First-principles data

non-crystalline In–Ga–Zn oxide with [In]:[Ga]:[Zn] = 5:1:3, O atom (of those within 4 Å) whose 1s level changes most at an O vacancy (charge 0) | HSE06 on r2SCAN geometries (remark: such values missed their lab check; a learned potential made the glass; some sites may ionize in a larger cell; some sites aren't minima in HSE06) | size of the quadrupole coupling C_Q of ¹⁷O (mean over 21 sites): 4.32 MHz | size of the quadrupole coupling C_Q of ¹⁷O (lowest of 21 sites): 1.91 MHz | size of the quadrupole coupling C_Q of ¹⁷O (highest of 21 sites): 6.55 MHz | scatter (1σ) of the size of the quadrupole coupling C_Q of ¹⁷O (over 21 sites): 1.26 MHz | size of the quadrupole coupling C_Q of ¹⁷O (mean over the 6 sites where it's bonded to 2 In and 1 Ga): 5.10 MHz | size of the quadrupole coupling C_Q of ¹⁷O (mean over the 5 sites where it's bonded to 3 In and 1 Zn): 3.71 MHz